normal spinel Mg2SnO4: theory against experiment

Lattice constant a
- calculated, HSE06: 8.565 Å
- calculated, PBEsol: 8.58 Å
- calculated, PBE: 8.672 Å
- calculated, r2SCAN: 8.567 Å
- measured: 8.6 Å (H1_1 (spinel type), diffraction)

Longitudinal speed of sound
- calculated, r2SCAN: 7.235 km/s
- calculated, MACE-MPA-0 (machine-learned potential): 7.103 km/s
- calculated, r2SCAN+D3(BJ)-ATM: 7.255 km/s
- calculated, HSE06: 7.297 km/s
- calculated, PET-OMat-S (machine-learned potential): 7.295 km/s
- calculated, PBE: 6.973 km/s
- calculated, rigid-ion Morse (force field): 6.723 km/s
- calculated, PBEsol: 7.036 km/s
- measured: 6.83 km/s (spinel, polycrystal)

Transverse speed of sound
- calculated, HSE06: 3.926 km/s
- calculated, PBE: 3.768 km/s
- calculated, MACE-MPA-0 (machine-learned potential): 3.789 km/s
- calculated, r2SCAN: 3.87 km/s
- calculated, rigid-ion Morse (force field): 3.22 km/s
- calculated, r2SCAN+D3(BJ)-ATM: 3.855 km/s
- calculated, PET-OMat-S (machine-learned potential): 4.133 km/s
- calculated, PBEsol: 3.703 km/s
- measured: 3.91 km/s (spinel, polycrystal)

Density
- calculated, r2SCAN+U: 4.88 g/cm³
- calculated, PBEsol: 4.864 g/cm³
- calculated, PBE: 4.712 g/cm³
- calculated, HSE06: 4.89 g/cm³
- calculated, r2SCAN: 4.88 g/cm³
- calculated, HSEsol: 4.99 g/cm³
- measured: 4.74 g/cm³
- measured: 4.864 g/cm³ (spinel, X-ray density)